Simulation summary

| Crystal | Case | Theory | Remark | P$_{min}$ (q = -2, E$_{F}$ at VBM), lowest principal value of the elastic dipole tensor P$_{ij}$ (P > 0 for expansion) [eV] | P$_{2}$ (principal elastic dipole components ordered P$_{1}$ ≤ P$_{2}$ ≤ P$_{3}$, positive = expansive), q = -2, E$_{F}$ = E$_{VBM}$ [eV] | Elastic dipole tensor, max. principal value (q = -2, E$_{F}$ at VBM, > 0 for expansion) [eV] |
|---|---|---|---|---|---|---|
| monoclinic HfO$_{2}$ | cadmium atom occupying a hafnium lattice site, most stable geometry for each charge state | r²SCAN | not checked against measurements | 7.0 | 9.1 | 16.7 |